Simulation summary

[r²SCAN ΔSCF on r²SCAN+rVV10 geometries] bare monoclinic ZrO2(-111), surface Zr atom (bonded to 7 O, and to F of the adsorbate; 1.4 Å below the adsorbate-free surface's top heavy atom) beside reacted hexafluorobutadiene (split into C4F4 (on O and Zr) and 2 × F (on Zr)), coverage 0.75 per nm² (remark: its lab check passed, but had no case like this; its calibration, in a metal, may not carry over; other products may be lower; less sure for a transition metal in a compound): core-level Zr 3d5/2 binding energy (from the vacuum level of the adsorbate-free surface, calibrated to one measured line) = 186.59 eV
[transition-state theory on rev-vdW-DF2//r²SCAN+rVV10] Ru(0001), with a quarter layer of O in hcp hollows (2×2), reaction aniline → C6H7N* (in which its C bonds to the surface's O), 1.01 nm² cell, gas at 10 Pa (remark: this method missed its lab check on sticking probabilities; the product can fall back, so it assumes a further step that takes 1 s; with estimated vibrations): log10 of the net rate per site in s⁻¹, ignoring competing reactions (150 °C) = 0.3, log10 of the net rate per site in s⁻¹, ignoring competing reactions (250 °C) = 0.3, log10 of the net rate per site in s⁻¹, ignoring competing reactions (350 °C) = -1.7, log10 of the net rate per site in s⁻¹, ignoring competing reactions (450 °C) = -3.4
[r²SCAN+rVV10] organosilicate glass (SiCOH) with one methyl group to each Si (modelled as Si22C22O33H66), one N2 molecule, at one cell's bottleneck, centred 1.54 Å from the nearest atom of the undisturbed glass, closest contact N to H 2.46 Å (remark: the glass is a bond-switching model; the gas only turns or shifts at the saddle; the top is approximate, as no saddle converged): length of the hop over the barrier = 0.1 Å, largest net move of an atom of the glass in the hop over the barrier = 0.3 Å, barrier of that single hop from its shallower side (at coarser settings) = 0.63 eV, barrier of that single hop from its deeper side (at coarser settings) = 0.63 eV
[hybrid DFT (HSE06)] wurtzite GaN alloyed with Ca and Ti at 8.33% and 8.33% of the cation sites, respectively, 0 GPa, Ga40Ca4Ti4N48 quasirandom supercell, single configuration, one polar domain (remark: not checked against measurements): elastic constant C11 = 309 GPa, elastic constant C12 = 131 GPa, elastic constant C13 = 105 GPa, elastic constant C33 = 305 GPa, elastic constant C44 = 84 GPa
[DFT (r2SCAN)] a-InGaZnO4 cooled at a rate of 3 × 10¹² K/s, O atom (bonded to 3 In and 1 Ga; 2.95 Å from the defect) at an O vacancy (charge 0; the missing O was bonded to 3 Ga; nearest metals Ga at 1.7 Å, Ga at 1.9 Å, Ga at 2.4 Å, Ga at 2.8 Å and Zn at 3.3 Å) (remark: such values missed their lab check; a learned potential made the glass): quadrupole coupling C_Q of ¹⁷O = -2.09 MHz, field-gradient asymmetry η = 0.75
[optB88-vdW//r²SCAN+rVV10] OH-terminated amorphous HfO2 (6.7 OH nm⁻²), reaction [C4H9S]* + Hf(NMe2)4 → NMe2* + [C4H9S]Hf(NMe2)3 (Hf(NMe2)4 = tetrakis(dimethylamido)hafnium) at a full inhibitor layer of butanethiol (bound by BuSH + OH* → C4H9S* + H2O; 3.3 per nm²), less one molecule per cell,, simulation cell cross-section 1.19 nm² (remark: not checked against measurements; one patch of a glass that a learned potential made; other bonds change too): reaction energy (from the separated reactants to the separated products) = 0.45 eV
[DFT (PBEsol)] antipolar orthorhombic (Pbca) HfO2 with uncompensated vacancies on 1.56% of the O sites, clamped to the polar phase's (111) plane at 0% biaxial strain, in its own lowest orientation, Hf32O63 cell (remark: not checked against measurements): energy relative to the polar Pca21 film = -16.9 meV per formula unit
[ωB97M-V//ωB97X-D3(BJ)] gas-phase dissociative electron attachment e⁻ + GeMe(OMe) → Ge(OMe)⁻ + CH3 (remark: not checked against measurements): thermochemical threshold energy at 0 K = 2.19 eV
[PBEsol ΔSCF on r²SCAN+rVV10 geometries] (101) surface of α-cristobalite SiO2 with a single-silanol density of 4.9 nm⁻², Si atom (in H5HfO3Si; bonded to 3 H and O) of the adsorbed product of the step Hf-O-H* + SiH3(NiPr2) → Hf-O-SiH3* + HNiPr2 (earlier: HfCl4 binds at O-H and loses Cl as HCl, then H2O replaces the grafted group's Cl with OH, releasing HCl (three times)), surface coverage 0.61 nm⁻² (remark: its lab check passed, but had no case like this; the product may have lower forms): core-level Si 2p3/2 binding energy (from the vacuum level of the adsorbate-free surface, calibrated to one measured line) = 107.05 eV, core-level Si 2p3/2 binding-energy shift (relative to the substrate's own line) = -1.35 eV
[hybrid DFT (HSE06)] c-In2O3, point defect O_i, charge -1, spin 1/2, about C1 symmetry, nucleus: In with 6 O at 2.14 to 2.23 Å, 3.64 Å from the atom with the most spin (remark: this charge is never the stable one; the isotropic part lacks core polarization): isotropic ¹¹⁵In hyperfine coupling a = -55.7 MHz, axial ¹¹⁵In hyperfine coupling b (A∥ = a + 2b) = 0.96 MHz
[ωB97X-D3(BJ)] the gas-phase reaction HfCpCl3 + HOSiH2OSiH2OH → Hf(OSiH2OSiH2OH)Cl3 + CpH, second reactant: a molecular model of a pair of neighbouring silanols; surface modeled: silica: Hf-C distance (reacting bond in the first reactant) = 2.47 Å, Hf-C Mayer bond order (reacting bond in the first reactant) = 1.82, Hirshfeld charge on the Hf in the first reactant = 0.56 e, H-O distance (reacting bond in the second reactant) = 0.97 Å, H-O Mayer bond order (reacting bond in the second reactant) = 0.93
[hybrid DFT (HSE06)] C [Fd-3m], O on C's site next to a vacancy of C, charge -1, spin 3/2, about Cs symmetry, nucleus: C with 4 C at 1.54 to 1.56 Å, 4.71 Å from the atom with the most spin, mean of 2 alike (remark: the ground state is unsure): principal ¹³C hyperfine value (smallest in size) = 8.33 MHz, principal ¹³C hyperfine value (middle in size) = 8.41 MHz, principal ¹³C hyperfine value (largest in size) = 12.2 MHz, core-polarization part of the isotropic ¹³C hyperfine coupling = -1.11 MHz